First-principles data

HSEsol predicts that Ca1 Pt2 Y1(1 1 0) (Fm-3m) (12.1-Å-thick slab) has a computed electronic band gap of 0.00 eV.
HSE gives Fe2 Ir1(0 0 1) (C2/m) (17.5-Å-thick slab) a mean density of states in a window of roughly ±0.2 eV centred on EF of 0.396 states/eV per atom, a spin polarization near the Fermi level of -32.62 % and a highest spin moment of any atom of 3.392 μ_B.
HSE predicts that Al5 Cu1 Rh6 (Cmmm) has a mean density of states in a window of roughly ±0.4 eV centred on EF of 0.188 states/eV per atom.
PET-OMAD-S (machine-learned potential) predicts that V3WAl2C2 (P3m1) has a lowest optical phonon frequency at Γ (imaginary shown as negative) of 85.41 cm⁻¹.
HSE gives the neutral Sr_Ca defect in Ca1 N4 Sr2 W1 (Pmn21) (32 atoms per supercell) a computed widest DOS gap near the Fermi level EF of 3.162 eV and a computed highest occupied to lowest unoccupied eigenvalue gap of 3.162 eV.
HSE gives the neutral Va_Al defect (3-fold site) in Al2 As2 In3 N3 (Cm) (30-atom supercell, referenced to the pure elements) (remark: doubtful: it includes the strain energy of another functional's geometry) a defect formation enthalpy ΔHf of 4.97 eV.
HSE predicts that Fe1 Pt1 Sb2 Ti2 (I-42d) has a formation energy per atom of -0.62 eV atom⁻¹.
GGA-PBEsol predicts that O3 Ti1 Tl2(1 0 0) (Pnma) (18.9-Å-thick slab) has a surface energy of 0.28 J m⁻².